DFT results

CsRbSrSn2S4 (Cm) | r2SCAN | electron effective mass: 0.43 m_0
Mg2AlGa3O8 (R-3m) | LDA | electron effective mass: 0.31 m_0
Ca3CdO2S2 (Pmm2) | PBEsol | electron effective mass: 0.28 m_0
MgZn2S2Se (Imm2) | r2SCAN+D3(BJ)-ATM | electron effective mass: 0.20 m_0
TiSi2C3 (P3m1) | vdW-DF3-opt1 | electron effective mass: 0.84 m_0
ordered Cd0.25Hg0.75O (Pm) | r2SCAN+D3(BJ) | electron effective mass: 1.34 m_0
Li2UBr6 (P-31c), atomically thin sheet, 1-layer | LDA+U (remark: not the ground state; doubtful) | electron effective mass: 6.35 m_0
ordered WS1.5Te0.5 (C2/m), atomically thin sheet, 1-layer | rev-vdW-DF2 (remark: doubtful) | electron effective mass: 0.49 m_0
KCl2 (P-1) | PBEsol (remark: doubtful) | electron effective mass: 1.18 m_0
ZrSe2I2 (P-1) | r2SCAN+D3(BJ) | electron effective mass: 1.74 m_0
LaHS2 (P21/m) | HSEsol | electron effective mass: 1.53 m_0
Cs6BiSbTe6 (R3m) | PBEsol | electron effective mass: 0.43 m_0
Cu4CoSn2S7 (C2) | HSE06 (remark: not the ground state) | electron effective mass: 0.17 m_0
HfTi3Pd4In2Sb2 (C2) | HSE12 (remark: doubtful) | electron effective mass: 0.82 m_0
SrZrSb2O8 (Cmmm) | r2SCAN | electron effective mass: 0.36 m_0
BaPdO3 (C2/m) | MS0 (remark: doubtful) | electron effective mass: 1.21 m_0